formula & symmetry & system & functional & remark & result \\
\hline
Ag1 Hf1 Pd1 Si2 & I-4m2 & same cell size and shape as HfPdCuSi2 & PBEsol & - & ρλ along the c-axis 12.88 10⁻¹⁶ Ω m² \\
Pd2AuAgSn & P3m1 & - & r2SCAN & - & ρλ along the c-axis 14.48 10⁻¹⁶ Ω m² \\
Ba1 Ga2 Mg1 Zn2 & P-3m1 & - & r2SCAN & - & ρλ along the c-axis 19.45 10⁻¹⁶ Ω m² \\
Hf1 N3 V1 Zr1 & P3m1 & - & r2SCAN & not the ground state; doubtful & ρλ along the c-axis 11.39 10⁻¹⁶ Ω m² \\
B1 Li2 & R-3m & same cell size and shape as Mg2B & PBEsol & - & ρλ along the c-axis 31.68 10⁻¹⁶ Ω m² \\
AlB2-type ScB2 & P6/mmm & - & r2SCAN & - & ρλ along the c-axis 11.97 10⁻¹⁶ Ω m² \\
Ca2La2Rh & P4/mmm & - & r2SCAN & doubtful & ρλ along the c-axis 24.79 10⁻¹⁶ Ω m² \\
Al1 Au1 & P-3m1 & 2/2 superlattice & PBEsol & - & ρλ along the c-axis 15.71 10⁻¹⁶ Ω m² \\
ScLa2Y & I-4m2 & - & r2SCAN & - & ρλ along the c-axis 17.28 10⁻¹⁶ Ω m² \\
Ba1 Ca2 La1 Pt1 & P4/mmm & - & r2SCAN & - & ρλ along the c-axis 23.25 10⁻¹⁶ Ω m² \\
MgZrCu & P4/nmm & - & r2SCAN & - & ρλ along the c-axis 19.09 10⁻¹⁶ Ω m² \\
Ag1 As1 Se1 & P-3m1 & same cell size and shape as CuAsSe & PBEsol & - & ρλ along the c-axis 43.22 10⁻¹⁶ Ω m² \\
TiRuGe & P63/mmc & - & PBEsol & - & ρλ along the c-axis 5.963 10⁻¹⁶ Ω m²; ν_H 0.397; aggregate compressional wave velocity V_P 5.516 km/s; polycrystalline transverse sound velocity 2.282 km/s; Debye characteristic temperature from elastic data 317.4 K \\
Ag2 La1 Si2 & I4/mmm & - & PBEsol & - & ρλ along the c-axis 16.76 10⁻¹⁶ Ω m² \\
Al2 Ba1 Pt1 Si1 & I4mm & same cell size and shape as BaMg2PtSi & PBEsol & - & ρλ along the c-axis 22.93 10⁻¹⁶ Ω m² \\
As2 La1 Mg2 & P-3m1 & - & r2SCAN & - & ρλ along the c-axis 364.9 10⁻¹⁶ Ω m² \\
Ge1 Ni1 Pd1 & P4/nmm & - & PBEsol & - & ρλ along the c-axis 32.05 10⁻¹⁶ Ω m² \\
Cd1 Si1 Sr1 & I-4m2 & - & r2SCAN & - & ρλ along the c-axis 58.28 10⁻¹⁶ Ω m² \\
Ca3Mg & P-6m2 & - & r2SCAN & - & ρλ along the c-axis 12.98 10⁻¹⁶ Ω m² \\
Al1 In2 Sc1 & P4/mmm & - & r2SCAN & - & ρλ along the c-axis 13.81 10⁻¹⁶ Ω m² \\
La1 Lu2 N1 O2 & P-3m1 & - & r2SCAN & - & ρλ along the c-axis 49.15 10⁻¹⁶ Ω m² \\
As1 P1 Ta1 & P4/nmm & - & r2SCAN & - & ρλ along the c-axis 27.13 10⁻¹⁶ Ω m² \\
In1 Sb1 & I4_1/amd & - & r2SCAN & - & ρλ along the c-axis 8.224 10⁻¹⁶ Ω m² \\
Al2 La1 Si2 & I4/mmm & - & PBEsol & - & ρλ along the c-axis 6.698 10⁻¹⁶ Ω m² \\